Calculated properties

AlF₃/α-AlF₃(01-12) with one AlF₃ unit added, reaction Al* + F* + H2O(g) → Al(OH)* + HF(g) at the added Al atom (originally bonded to 5 F), 1.92 nm^2 surface supercell by ωB97M-V//r²SCAN+rVV10 (remark: not checked against measurements) -> reaction energy of ligand uptake 0.04 eV
CuCl₂(001), reaction Cu* + Cl* + CF3COOH(g) → Cu(CF3COO)* + HCl(g) at a top Cu atom (originally bonded to 4 Cl), 1.67 nm^2 surface supercell by r²SCAN+rVV10 (remark: not checked against measurements; a lower magnetic state may exist) -> reaction energy of ligand uptake 0.60 eV
fluorinated (110) face of rutile-phase SnO₂ carrying 9.3 fluorine atoms per square nanometer, reaction Sn* + F* + C2H6(g) → Sn(C2H5)* + HF(g) at a top Sn atom (originally bonded to 5 O and 1 F), 1.29 nm^2 surface supercell by rev-vdW-DF2//r²SCAN+rVV10 (remark: not checked against measurements; a state may be metastable; sensitive to the slab's thickness) -> reaction energy of ligand uptake 0.26 eV
fluorinated m-ZrO₂(-111) with 18.0 F/nm², reaction Zr(OH)* + F* + H2O(g) → Zr(OH)2* + HF(g) at a top Zr atom (originally bonded to 6 F; already out on the surface, 6.4 Å from its lattice site), 1.33 nm² cell of a rebuilt version of the surface by HSE06-D3(BJ)//r²SCAN+rVV10 (remark: not checked against measurements; a state may be metastable; includes a rearrangement of the surface; the surface has many rebuilt forms, and lower ones may exist; the surface is metastable, as it has a lower form) -> reaction energy of ligand uptake -0.02 eV
GaF₃(01-12) slab with one more GaF₃ unit, reaction Ga* + F* + HNMe2(g) → Ga(NMe2)* + HF(g) at the added Ga atom (originally bonded to 6 F), 2.01 nm^2 surface supercell by RPBE//r²SCAN+rVV10 (remark: not checked against measurements; a state may be metastable) -> reaction energy of ligand uptake 0.24 eV
PbF₂ (β polymorph), (111) surface, reaction Pb* + NH3(g) → Pb(NH3)* at a top Pb atom (originally bonded to 7 F), 1.35 nm^2 surface supercell by rev-vdW-DF2//r²SCAN+rVV10 (remark: not checked against measurements) -> reaction energy of ligand uptake -0.55 eV
adsorbate-free β-Ga₂O₃(010), reaction GaCl3(N2H4)* + N2H4(g) → GaCl3(N2H4)2* at a top Ga atom (originally bonded to 3 O), 1.37 nm^2 surface supercell by rev-vdW-DF2//r²SCAN+rVV10 (remark: not checked against measurements; a state may be metastable; the surface is metastable, as it has a lower form) -> reaction energy of ligand uptake -1.15 eV
bare MgO(100), reaction MgCl2(THF)* + THF(g) → MgCl2(THF)2* at a top Mg atom (originally bonded to 5 O), 1.41 nm² cell by ωB97M-V//r²SCAN+rVV10 (remark: not checked against measurements; a state may be metastable) -> reaction energy of ligand uptake -0.46 eV
fluorinated (111) facet of bixbyite In₂O₃ carrying 3.4 F per square nanometre, reaction In(tfac)* + F* + Htfac(g) → In(tfac)2* + HF(g) (tfac = trifluoroacetylacetonate) at a top In atom (originally bonded to 3 O and 3 F), 1.78 nm^2 surface supercell by ωB97M-V//r²SCAN+rVV10 (remark: not checked against measurements; a state may be metastable) -> reaction energy of ligand uptake 0.23 eV
LaCl₃(10-10), reaction La(Me2amd)* + Cl* + H(Me2amd)(g) → La(Me2amd)2* + HCl(g) (Me2amd = N,N'-dimethylacetamidinate) at a top La atom (originally bonded to 8 Cl), 1.96 nm^2 surface supercell by HSE06-D3(BJ)//r²SCAN+rVV10 (remark: not checked against measurements) -> reaction energy of ligand uptake 0.49 eV
chlorinated (-111) facet of m-HfO₂ carrying 9.2 Cl per square nanometre, reaction Hf* + Cl* + Hacnac(g) → Hf(acnac)* + HCl(g) (acnac = 4-iminopent-2-en-2-olate) at a top Hf atom (originally bonded to 4 O and 3 Cl), 1.31 nm^2 surface supercell by RPBE//r²SCAN+rVV10 (remark: not checked against measurements; includes the strain of a crowded layer; may include a rearrangement of the surface) -> reaction energy of ligand uptake -2.17 eV
amorphous SiO₂ with 1.4 free OH groups per square nanometre, reaction Si(acac)3* + Hacac(g) → Si(acac)4* + H* (on O) at a top Si atom (originally bonded to 4 O), 1.45 nm^2 surface supercell by HSE06-D3(BJ)//r²SCAN+rVV10 (remark: not checked against measurements; a state may be metastable; another Si also takes a fifth neighbour, which the equation doesn't show; crowded by its periodic images; one patch of a glass that a learned potential made; the site is in a strained three-membered ring; the surface is metastable, as it has a lower form) -> reaction energy of ligand uptake -0.72 eV
ZnF₂(101), reaction Zn(CH3)* + F* + CH4(g) → Zn(CH3)2* + HF(g) at a top Zn atom (originally bonded to 5 F), 1.32 nm^2 surface supercell by HSE06-D3(BJ)//r²SCAN+rVV10 (remark: not checked against measurements; a state may be metastable) -> reaction energy of ligand uptake 2.06 eV
non-crystalline HfOF₂, reaction Hf(HCOO)3* + F* + HCOOH(g) → Hf(HCOO)4* + HF(g) at a top Hf atom (originally bonded to 6 F), 1.39 nm^2 surface supercell by ωB97M-V//r²SCAN+rVV10 (remark: not checked against measurements; one site of one small amorphous model) -> reaction energy of ligand uptake -0.05 eV
fluorinated α-Al2O3(0001), with 10.2 F per nm², reaction Al(CF3COO)2* + F* + CF3COOH(g) → Al(CF3COO)3* + HF(g) at a top Al atom (originally bonded to 3 F and 3 O), in a rebuilt form of the surface, 1.37 nm² cell by ωB97M-V//r²SCAN+rVV10 (remark: not checked against measurements; a state may be metastable; the surface has many rebuilt forms, and lower ones may exist) -> reaction energy of ligand uptake 0.07 eV
ZrF₄ (β polymorph), (-111) surface, reaction Zr(NH3)* + NH3(g) → Zr(NH3)2* at a top Zr atom (originally bonded to 6 F), 1.80 nm^2 surface supercell by HSE06-D3(BJ)//r²SCAN+rVV10 (remark: not checked against measurements; a state may be metastable) -> reaction energy of ligand uptake -0.91 eV